HSE06+D3(BJ) run on interstitial H near the interface of h-BN on monolayer WSe2, 0.5 Å into the monolayer WSe2 from interface 2, bonded to 1 N at charge +1, bonded to 1 B at charge -1, Fermi level at the VBM of monolayer WSe2, against H2 molecules (remark: one site in one model; not converged with the cell's size; not checked against measurements) finished: defect formation energy E_f for q = -1 = 2.94 eV